With DFT-r2SCAN, we obtain for TiSi₅O₁₂ in No. 3 an enthalpy of formation of -3.04 eV per atom.
With DFT-HSE06, we obtain for NbLiF₆ in No. 148 a computed VBM–CBM gap of 7.61 eV.
Calculations on TiHfSiSe₂ in No. 129 with DFT-r2SCAN yield a ρ of 7.27 g cm⁻³, a ΔE vs. competing phases of 103 meV/atom, an E_coh of 5.32 eV per atom and a total DOS at the Fermi energy of 0.39 per eV per atom.
Calculations on a (011)-oriented surface of ScSm₂Ba₃Li₃O₉ in No. 15 with r2SCAN+rVV10 (remark: 4f levels left out) yield a semilocal EA of 1.62 eV and a semilocal ionisation potential IP = E_vac − E_V of 5.02 eV.
With DFT-r2SCAN, we obtain for PbPd₄ in No. 166 a shear elastic modulus of 37 GPa and a Young's modulus of 104 GPa.
Calculations on Sm₅Sr₁₆K₃SbAsS₂₂ in No. 8 with r2SCAN+rVV10 yield an enthalpy of formation of -2.31 eV per atom.
With DFT-r2SCAN, we obtain for HfGa₂Se₂S₂ in No. 160 a shear elastic modulus of 17 GPa and a Young's modulus of 42 GPa.
Calculations on HfGe2 in Amm2 with DFT-r2SCAN yield a shear elastic modulus of 70 GPa and a Young's modulus of 177 GPa.